DFT results

With r2SCAN, we obtain for Ti2PtSiGe (I4/m) a density of states within about 0.4 eV of the Fermi level of 0.607 states/eV per atom. Calculations on Zr2Ti2Mo3N7 (R3m) with HSE06 yield a density of states within about 0.4 eV of the Fermi level of 0.400 states/eV per atom. With r2SCAN, we obtain for monoclinic Sc₆Bi₄SeS (C2, monoclinic) a density of states within about 0.4 eV of the Fermi level of 0.456 states/eV per atom. With r2SCAN, we obtain for monoclinic BiInSb₂Te₆ (C2, monoclinic) (Imm2 ordering, 42% unlike pairs) a density of states within about 0.4 eV of the Fermi level of 0.413 states/eV per atom. Calculations on In5GaP2As4 (P4mm) (at 4.5 GPa) with PBEsol yield a density of states within about 0.4 eV of the Fermi level of 0.454 states/eV per atom. With WC, we obtain for gamma-Ti₃O₅ (remark: doubtful: the average over energy may be far from the value at the Fermi level itself, and can even change the other way) a density of states within about 0.4 eV of the Fermi level of 0.718 states/eV per atom. Calculations on MnCu2Ga (P4/mmm) with r2SCAN yield a density of states within about 0.4 eV of the Fermi level of 0.328 states/eV per atom and a largest spin moment on one atom of 3.404 μB. With mTASK, we obtain for orthorhombic Hg₂SnSTeSe (Cmcm, orthorhombic) a density of states within about 0.4 eV of the Fermi level of 0.294 states/eV per atom. Calculations on tetragonal W₂Ir₄CuNi (P4/nmm, tetragonal) (-1.5% (001) biaxial strain) with r2SCAN yield a density of states within about 0.4 eV of the Fermi level of 0.635 states/eV per atom, an energy relative to the unstrained cell of 7.635 meV/atom and a mean in-plane stress, positive in tension of -6.022 GPa. With r2SCAN, we obtain for orthorhombic Ag₂CdSnSe₂Te₂ (Ama2, orthorhombic) a density of states within about 0.4 eV of the Fermi level of 0.340 states/eV per atom and an energy relative to the Fmm2 order of 73.73 meV/atom. With vdW-DF-cx, we obtain for orthorhombic W₆CoPtNi₄ (Amm2, orthorhombic) (-1.5% (100) biaxial strain) a density of states within about 0.4 eV of the Fermi level of 0.789 states/eV per atom. With r2SCAN, we obtain for orthorhombic RuCrSb₂ (Pmc2₁, orthorhombic) (up-down-up-down spin configuration) a density of states within about 0.4 eV of the Fermi level of 0.559 states/eV per atom and a largest spin moment on one atom of 3.378 μB. Calculations on Zr4NiGe (P4/mcc) (at 6 GPa) with r2SCAN yield a density of states within about 0.4 eV of the Fermi level of 0.924 states/eV per atom. Calculations on Ag3Te6BrCl2 (P1) with r2SCAN yield a density of states within about 0.4 eV of the Fermi level of 0.229 states/eV per atom. With rev-vdW-DF2, we obtain for TiRuAl (Amm2) (+1.5% uniaxial strain along [001]) a density of states within about 0.4 eV of the Fermi level of 1.017 states/eV per atom, an energy relative to the unstrained cell of 1.828 meV/atom and a uniaxial stress, positive in tension of 2.707 GPa. With r2SCAN, we obtain for SiNi3Ge2 (P3m1) a density of states within about 0.4 eV of the Fermi level of 0.417 states/eV per atom. With r2SCAN, we obtain for hexagonal IrCu₁₅ (P6̄m2, hexagonal) a density of states within about 0.4 eV of the Fermi level of 0.406 states/eV per atom, a shear modulus (Hill average) of 52.69 GPa, a Young's modulus (Hill average) of 143.4 GPa, an elastic constant C11 of 245.3 GPa, an elastic constant C12 of 158.0 GPa and an elastic constant C13 of 112.4 GPa. With PBEsol, we obtain for orthorhombic Nb₄Mo₂Si₃Ge (Imma, orthorhombic) a density of states within about 0.4 eV of the Fermi level of 0.634 states/eV per atom and an energy relative to the Amm2 order of 2.020 meV/atom. With HISS, we obtain for orthorhombic Nb₁₁W (Immm, orthorhombic) (at a pressure of 20 GPa) a density of states within about 0.4 eV of the Fermi level of 0.919 states/eV per atom. Calculations on HfTiAu8Zn6 (Cmmm) (+2.4% uniaxial strain along [100], other dimensions held) with PBEsol yield a density of states within about 0.4 eV of the Fermi level of 0.449 states/eV per atom, an energy relative to the unstrained cell of 4.683 meV/atom and a uniaxial stress, positive in tension of 3.963 GPa. Calculations on tetragonal HfNbO₄ (P4̄2₁m, tetragonal) with PBEsol+SOC yield a density of states within about 0.4 eV of the Fermi level of 0.558 states/eV per atom. Calculations on orthorhombic ZrSnTe₁₀ (Amm2, orthorhombic) (at a pressure of 8 GPa) with rev-vdW-DF2 (remark: doubtful: it relaxed to a cell whose proportions differ from the given one's by over 8%) yield a density of states within about 0.4 eV of the Fermi level of 0.525 states/eV per atom. With PBEsol, we obtain for triclinic Zr₃Au₃Zn₃Al₂Ga (P1̄, triclinic) (lattice fixed to that of Ti₃Au₃Zn₃Al₂Ga) a density of states within about 0.4 eV of the Fermi level of 0.444 states/eV per atom. Calculations on monoclinic Ta₄ReTe₁₀ (Cm, monoclinic) ((001) plane strained biaxially by +2%, remaining dimensions unchanged) with optPBE-vdW yield a density of states within about 0.4 eV of the Fermi level of 0.539 states/eV per atom.